crystal	symmetry	functional	mean linear thermal expansion at 300 K in the full quasi-harmonic approximation by PBEsol [10⁻⁶/K]	share of the other modes' expansion at 300 K that stiffening modes cancel, by PBEsol [%]
In4IrBa	Pmma, #51	DFT-PBEsol	17.1	1